Simulation summary

ruthenium monosilicide (RuSi) (Pnma) | r2SCAN+rVV10 | weighted surface energy γ̄ (Wulff shape): 2.53 J/m2 | Wulff area fraction of the main facet family: 27 % | Wulff shape flatness: 1.04 | elongation ratio of the Wulff shape: 1.07 | Wulff shape sphericity Ψ: 0.95 | ΔEf (5 nm particle): -0.313 eV/atom
SrRuO3(O2) (P-1), face: (0 0 1) | DFT (r2SCAN) | weighted surface energy γ̄ (Wulff shape): 0.50 J/m2 | Wulff area fraction of the main facet family: 39 % | Wulff shape flatness: 1.82 | Wulff shape sphericity Ψ: 0.87 | ΔEf (5 nm particle): -1.396 eV/atom | area fraction of {001} facets in the Wulff shape: 39 %
ClFGa4La3 (R3m) | r2SCAN+rVV10 | weighted surface energy γ̄ (Wulff shape): 0.70 J/m2 | Wulff area fraction of the main facet family: 52 % | Wulff shape flatness: 2.76 | elongation ratio of the Wulff shape: 1 | Wulff shape sphericity Ψ: 0.79 | ΔEf (5 nm particle): -1.465 eV/atom
B8Cd4SnZr5 (R3m) | DFT (r2SCAN) | weighted surface energy γ̄ (Wulff shape): 1.19 J/m2 | Wulff area fraction of the main facet family: 57 % | Wulff shape flatness: 3.21 | elongation ratio of the Wulff shape: 1 | Wulff shape sphericity Ψ: 0.75 | ΔEf (5 nm particle): -0.564 eV/atom
NaRu2Si2Sr2 (I4/mmm) | DFT (r2SCAN) | weighted surface energy γ̄ (Wulff shape): 0.57 J/m2 | Wulff area fraction of the main facet family: 58 % | Wulff shape flatness: 3.8 | elongation ratio of the Wulff shape: 1 | Wulff shape sphericity Ψ: 0.71 | ΔEf (5 nm particle): -0.407 eV/atom
B12BiPbSc7 (P3m1) | r2SCAN+rVV10 | weighted surface energy γ̄ (Wulff shape): 0.73 J/m2 | Wulff area fraction of the main facet family: 79 % | Wulff shape flatness: 7.69 | elongation ratio of the Wulff shape: 1 | ΔEf (5 nm particle): -0.666 eV/atom
Ga4Re24Ti (I-43m), face: (1 0 0) | DFT (r2SCAN) | weighted surface energy γ̄ (Wulff shape): 2.73 J/m2 | Wulff area fraction of the main facet family: 54 % | Wulff shape flatness: 1 | elongation ratio of the Wulff shape: 1 | Wulff shape sphericity Ψ: 0.94 | ΔEf (5 nm particle): 0.292 eV/atom
As6K2Si7 (C2/m) | r2SCAN+rVV10 | weighted surface energy γ̄ (Wulff shape): 0.43 J/m2 | Wulff area fraction of the main facet family: 43 % | Wulff shape flatness: 1.34 | elongation ratio of the Wulff shape: 2.11 | Wulff shape sphericity Ψ: 0.77 | ΔEf (5 nm particle): -0.161 eV/atom